First-principles data

r2SCAN+rVV10 predicts that InGaAs2(100) [P-4m2] [zincblende (110)]/AgCu2PS4(110) [Pmn21] has a W_sep of 0.369 J/m^2, a shortest nearest-neighbor distance across the interface of 2.51 angstrom and an interface dipole potential step ΔV of -0.264 eV.
r2SCAN+rVV10 with HSE06 band edges gives I41/amd Mo2N(001) on P42/mnm FeGa3(001) (remark: this method failed a lab check: a barrier's change between two metals on one substrate) an electron barrier height of 0.180 eV and a hole barrier height of 0.741 eV.
r2SCAN+rVV10 gives Mo(100) [Im-3m]/CuAu3(100) [Pm-3m] a W_sep of 3.74 J/m^2, a shortest nearest-neighbor distance across the interface of 2.58 angstrom and a Φ(Mo) − Φ(CuAu3) of -0.946 eV.
r2SCAN+rVV10 with HSE06 band edges predicts that NaCl(110) [Fm-3m] covered by SiGe(110) [F-43m], fit 2 has a hole barrier from SiGe into NaCl of 4.07 eV and an electron barrier from NaCl into SiGe of -1.61 eV.
r2SCAN+rVV10 gives BaO2H2(001) [P21/c]/Ge(111) [Fd-3m] a W_sep of 0.809 J/m^2, a shortest nearest-neighbor distance across the interface of 1.84 angstrom and an interface dipole potential step ΔV of -1.42 eV.
r2SCAN+rVV10 gives YZn(100) [Pm-3m]/Ag2ZnSiO4(010) [Pc] (remark: this method failed a lab check: work of separation) a W_sep of 3.89 J/m^2.
r2SCAN with HSE06 band edges predicts that ScW on amorphous SiO2 (remark: a learned potential made the glass; doubtful) has a hole barrier height of 5.89 eV.
r2SCAN+rVV10 predicts that Al2O3(100) [C2/m]/CdZnTe2(100) [P-4m2] [zincblende (110)] has a W_sep of 0.224 J/m^2, a shortest nearest-neighbor distance across the interface of 3.22 angstrom and an interface dipole potential step ΔV of 0.0713 eV.
r2SCAN meta-GGA gives Ca2Pt3O8 (space group R-3m) a net spin moment of 0.00 Bohr magnetons per atom.
r2SCAN+rVV10 predicts that AlB2(10-11) [P6/mmm]/AgYTe2(101) [P-421m] has a shortest nearest-neighbor distance across the interface of 2.28 angstrom and an interface dipole potential step ΔV of -0.147 eV.
r2SCAN+rVV10 predicts that Ta2Ni(211) [I4/mcm]/AlGa3N4(010) [Cm] [wurtzite (11-20)] (remark: this method failed a lab check: work of separation) has a W_sep of 3.29 J/m^2.
r2SCAN+rVV10 predicts that FeNi3(110) [Pm-3m]/Au(110) [Fm-3m], fit 3 has a W_sep of 3.04 J/m^2, a shortest nearest-neighbor distance across the interface of 2.52 angstrom and a Φ(FeNi3) − Φ(Au) of -0.689 eV.
r2SCAN+rVV10 gives Sr3As4(010) [Fdd2]/Ga2AsP(100) [P-4m2] [zincblende (110)] a W_sep of 0.980 J/m^2, a shortest nearest-neighbor distance across the interface of 2.49 angstrom and an interface dipole potential step ΔV of -1.30 eV.
r2SCAN+rVV10 with HSE06 band edges gives Ge(110) [Fd-3m] covered by MgTe2(110) [Pa-3] a hole barrier from MgTe2 into Ge of -1.38 eV and an electron barrier from Ge into MgTe2 of -0.311 eV.
HSE06+SOC gives the junction between InxGa1−xSb (x = 0.4375) and In0.5Al0.5As0.3125Sb0.6875 grown on In0.375Al0.625Sb(001) an electron barrier from In0.4375Ga0.5625Sb into In0.5Al0.5As0.3125Sb0.6875 of 0.251 eV, a hole barrier from In0.4375Ga0.5625Sb into In0.5Al0.5As0.3125Sb0.6875 of 0.286 eV, a calculated band gap Eg of In0.4375Ga0.5625Sb of 0.227 eV and a calculated band gap Eg of In0.5Al0.5As0.3125Sb0.6875 of 0.764 eV.
r2SCAN+rVV10 with HSE06 band edges gives Bi2Te2Se(0001) [R-3m] covered by WS2(0001) [P63/mmc] a hole barrier from WS2 into Bi2Te2Se of -0.159 eV and an electron barrier from Bi2Te2Se into WS2 of 1.05 eV.